According to r2SCAN+rVV10 with HSE06 band edges, a cubic CdS(110)/orthorhombic CsPbBr₃(010) heterostructure, lattice match 2 has an E_v(CdS) - E_v(CsPbBr₃) of -0.762 eV and an E_c(CdS) - E_c(CsPbBr₃) of -0.319 eV.
At the r2SCAN+rVV10 level, the hexagonal WN(0001)/fcc Al(111) interface shows an ideal work of separation of 5.25 J/m^2, a shortest nearest-neighbour distance across the interface of 2.75 Å and a junction contact potential of 1.25 eV.
According to r²SCAN, monoclinic Ca₂PbHfO₆ (calcium lead hafnium oxide) in P2₁/c, No. 14 (partner: Ag(111)) has a r²SCAN adhesion energy per unit area on silver (111) of 1.01 J/m^2, a wetting ratio W_ad/2γ with Ag(111) (r²SCAN) of 0.56 and an interface energy γ_int with the (111) face of silver from r²SCAN of 1.13 J/m^2.
At the r2SCAN+rVV10 level, the hexagonal MoS₂(0001)/cubic InP(110) interface, lattice match 3 shows an ideal work of separation of 0.253 J/m^2, a shortest nearest-neighbour distance across the interface of 3.14 Å and an interface dipole of 0.0833 eV.
According to r²SCAN, RaAcFe2O5 in P4/mmm has a magnetic moment per atom of 0.00 μB per atom.
At the DD-r2SCANH level, trigonal Mg₃S₄ (magnesium sulfide) in P3̄m1, No. 164 shows a calculated band gap of 3.44 eV.
According to r2SCAN with HSE06 band edges, Ti5Si3 on InP(001) (remark: this method failed a lab check: a barrier's change between two contacts on one III–V crystal; this method failed a lab check: a barrier's change between two nitrides or other such compounds on Si or Ge) has an electron Schottky barrier of 0.508 eV and a hole Schottky barrier of 0.828 eV.
At the r2SCAN+rVV10 level, the hexagonal Nb₂GaC(0001)/orthorhombic PtGe(101) interface shows an ideal work of separation of 4.20 J/m^2, a shortest nearest-neighbour distance across the interface of 2.57 Å and a junction contact potential of -0.264 eV.